Computed values

[GGA-PBEsol] α-cristobalite SiO2(101) with 4.9 single silanols per nm², band of the O-H stretch of OH bonded to Si (one mode per cell) at the reacting site before the step O-SiMe3* + ZrCl4 → O-ZrCl3* + SiMe3Cl (earlier: SiMe3(NMe2) binds at O-H and loses NMe2 as HNMe2), 1.6 nm² cell: bond length averaged over the stretching bonds = 0.975 angstrom